Calculated properties

Sm2ZnGe2 (space group P4/mbm) by a learned potential, quasi-harmonic to first order, on a structure that the potential relaxed and DFT didn't => average linear thermal expansion coefficient at room temperature (machine-learning potential) 17.5 ×10⁻⁶ K⁻¹, mean Grüneisen constant at room temperature using a machine-learned force field 2.10, thermal pressure coefficient αK_T at room temperature (MLIP) 3.83 MPa/K, linear thermal expansion coefficient along the a axis at room temperature from a machine-learning potential 26.6 ×10⁻⁶ K⁻¹, b-axis CTE at room temperature (ML potential) 26.6 ×10⁻⁶ K⁻¹, axial thermal expansivity (1/c)(dc/dT) at room temperature from an ML potential -0.8 ×10⁻⁶ K⁻¹
ZrOsSb (space group F-43m) by PET-OMAD, quasi-harmonic to first order (on a structure that the potential relaxed and DFT didn't) => average linear thermal expansion coefficient at room temperature (machine-learning potential) 9.0 ×10⁻⁶ K⁻¹, average coefficient of linear thermal expansion between 300 and 1000 K from a machine-learned interatomic potential 9.3 ×10⁻⁶ K⁻¹, mean Grüneisen constant at room temperature using a machine-learned force field 2.00, linear thermal expansion coefficient along the a axis at room temperature from a machine-learning potential 9.0 ×10⁻⁶ K⁻¹, b-axis CTE at room temperature (ML potential) 9.0 ×10⁻⁶ K⁻¹, axial thermal expansivity (1/c)(dc/dT) at room temperature from an ML potential 9.0 ×10⁻⁶ K⁻¹
Ni7Ga9 (space group P-3m1) by a learned potential, quasi-harmonic to first order, on a structure that the potential relaxed and DFT didn't => average linear thermal expansion coefficient at room temperature (machine-learning potential) 15.2 ×10⁻⁶ K⁻¹, average coefficient of linear thermal expansion between 300 and 1000 K from a machine-learned interatomic potential 15.8 ×10⁻⁶ K⁻¹, mean Grüneisen constant at room temperature using a machine-learned force field 2.16, thermal pressure coefficient αK_T at room temperature (MLIP) 6.40 MPa/K, linear thermal expansion coefficient along the a axis at room temperature from a machine-learning potential 14.7 ×10⁻⁶ K⁻¹, b-axis CTE at room temperature (ML potential) 14.7 ×10⁻⁶ K⁻¹
ErGa3 (space group Pm-3m) by a learned potential, quasi-harmonic to first order, on a structure that the potential relaxed and DFT didn't => average linear thermal expansion coefficient at room temperature (machine-learning potential) 16.3 ×10⁻⁶ K⁻¹, average coefficient of linear thermal expansion between 300 and 1000 K from a machine-learned interatomic potential 16.7 ×10⁻⁶ K⁻¹, mean Grüneisen constant at room temperature using a machine-learned force field 1.68, thermal pressure coefficient αK_T at room temperature (MLIP) 3.60 MPa/K, linear thermal expansion coefficient along the a axis at room temperature from a machine-learning potential 16.3 ×10⁻⁶ K⁻¹, b-axis CTE at room temperature (ML potential) 16.3 ×10⁻⁶ K⁻¹
Y2WOs3Al8 (space group Cmcm) by a learned potential, quasi-harmonic to first order, on a structure that the potential relaxed and DFT didn't => average linear thermal expansion coefficient at room temperature (machine-learning potential) 7.6 ×10⁻⁶ K⁻¹, average coefficient of linear thermal expansion between 300 and 1000 K from a machine-learned interatomic potential 8.2 ×10⁻⁶ K⁻¹, mean Grüneisen constant at room temperature using a machine-learned force field 1.39, thermal pressure coefficient αK_T at room temperature (MLIP) 3.08 MPa/K, linear thermal expansion coefficient along the a axis at room temperature from a machine-learning potential 6.7 ×10⁻⁶ K⁻¹, b-axis CTE at room temperature (ML potential) 11.2 ×10⁻⁶ K⁻¹
W5GaSi2 (space group I4/mcm) by a learned potential, quasi-harmonic to first order, on a structure that the potential relaxed and DFT didn't => average linear thermal expansion coefficient at room temperature (machine-learning potential) 6.8 ×10⁻⁶ K⁻¹, average coefficient of linear thermal expansion between 300 and 1000 K from a machine-learned interatomic potential 7.2 ×10⁻⁶ K⁻¹, mean Grüneisen constant at room temperature using a machine-learned force field 2.00, thermal pressure coefficient αK_T at room temperature (MLIP) 5.19 MPa/K, linear thermal expansion coefficient along the a axis at room temperature from a machine-learning potential 3.9 ×10⁻⁶ K⁻¹, b-axis CTE at room temperature (ML potential) 3.9 ×10⁻⁶ K⁻¹
CsSrOs4P4 (space group P4/mmm) by PET-OMAD, quasi-harmonic to first order (on a structure that the potential relaxed and DFT didn't) => average linear thermal expansion coefficient at room temperature (machine-learning potential) 15.8 ×10⁻⁶ K⁻¹, mean Grüneisen constant at room temperature using a machine-learned force field 1.34, linear thermal expansion coefficient along the a axis at room temperature from a machine-learning potential 0.7 ×10⁻⁶ K⁻¹, b-axis CTE at room temperature (ML potential) 0.7 ×10⁻⁶ K⁻¹, axial thermal expansivity (1/c)(dc/dT) at room temperature from an ML potential 46.1 ×10⁻⁶ K⁻¹
CaGeN2 (space group Pna21) by a learned potential, quasi-harmonic to first order, on a structure that the potential relaxed and DFT didn't => average linear thermal expansion coefficient at room temperature (machine-learning potential) 7.1 ×10⁻⁶ K⁻¹, average coefficient of linear thermal expansion between 300 and 1000 K from a machine-learned interatomic potential 8.4 ×10⁻⁶ K⁻¹, mean Grüneisen constant at room temperature using a machine-learned force field 0.77, thermal pressure coefficient αK_T at room temperature (MLIP) 1.75 MPa/K, linear thermal expansion coefficient along the a axis at room temperature from a machine-learning potential 11.6 ×10⁻⁶ K⁻¹, b-axis CTE at room temperature (ML potential) -2.9 ×10⁻⁶ K⁻¹